formula, space group, case, theory, remark, result
Zn₂La₃, "Immm, no. 71", -, SG4, -, density of states N(E) averaged over approximately EF ± 0.2 eV 1.192 states/eV per atom
TaZrTiSe₆, "P3m1, no. 156", +1.5% biaxial strain in the (0001) plane, rVV10, -, density of states N(E) averaged over approximately EF ± 0.2 eV 0.444 states/eV per atom; E(ε) − E(0) 4.049 meV atom⁻¹; average in-plane stress (σxx + σyy)/2 (tensile > 0) 1.736 GPa
W5GeSi4, P4/mmm, -, DFT (LDA), doubtful, density of states N(E) averaged over approximately EF ± 0.2 eV 0.912 states/eV per atom
InHf₂C MAX phase, -, at 8 GPa, WC, -, density of states N(E) averaged over approximately EF ± 0.2 eV 0.245 states/eV per atom
Pb5Ge2Si3, R3m, on the lattice of Sn5Ge2Si3, DFT-r2SCAN, doubtful, density of states N(E) averaged over approximately EF ± 0.2 eV 0.280 states/eV per atom
W₂Ta₃, "R-3m, no. 166", -, DFT-HSE06, -, density of states N(E) averaged over approximately EF ± 0.2 eV 0.708 states/eV per atom
Pd₅MnP, "P4/mmm, no. 123", on the lattice of MnNi5P, DFT-r2SCAN, -, density of states N(E) averaged over approximately EF ± 0.2 eV 0.209 states/eV per atom; spin polarisation of the electronic states near the Fermi level 55.58 %; maximum spin magnetic moment on a single atom 3.877 μ_B
B2 MnNi, -, +4.5% uniaxial strain along [001], r²SCAN+SOC, -, density of states N(E) averaged over approximately EF ± 0.2 eV 0.380 states/eV per atom; maximum spin magnetic moment on a single atom 3.815 μ_B; maximum absolute m_orb over all atomic sites 0.047 μ_B
CuAu₂Mo, "P4/mmm, no. 123", -, DFT-HSE06, -, density of states N(E) averaged over approximately EF ± 0.2 eV 0.386 states/eV per atom
ordered Ti₁.₅Zr₀.₅CAs, "P3m1, no. 156", on the lattice of Ti3TaC2As2, DFT-HSE06, -, density of states N(E) averaged over approximately EF ± 0.2 eV 0.506 states/eV per atom
Al₂ZnTa, "I-4m2, no. 119", -, DFT-r2SCAN, -, density of states N(E) averaged over approximately EF ± 0.2 eV 0.315 states/eV per atom; Fermi-surface average of vF 6.006 10⁵ m/s; orientationally averaged unscreened plasma frequency 4.534 eV; free-carrier plasma energy in the ab plane 4.538 eV; c-axis unscreened plasma energy 4.527 eV; ρ0λ averaged over transport directions 15.52 10⁻¹⁶ Ω m²
rhombohedral Sb, "R-3m, no. 166", "+3% biaxial strain in the (10-10) plane, other dimensions held", v2-sregTM, -, density of states N(E) averaged over approximately EF ± 0.2 eV 0.080 states/eV per atom
Zn₃Au₂Pt, "P4/mmm, no. 123", -, DFT-r2SCAN, -, density of states N(E) averaged over approximately EF ± 0.2 eV 0.279 states/eV per atom
δ1-MoN, -, -, AM05, -, density of states N(E) averaged over approximately EF ± 0.2 eV 0.523 states/eV per atom; Fermi-surface average of vF 6.519 10⁵ m/s
Al₃RhMg₃Si₂, "P-62m, no. 189", -, DFT-HSE06, -, density of states N(E) averaged over approximately EF ± 0.2 eV 0.332 states/eV per atom
Hf2CrAuC, P4/mmm, at 4 GPa, BLYP, -, density of states N(E) averaged over approximately EF ± 0.2 eV 0.680 states/eV per atom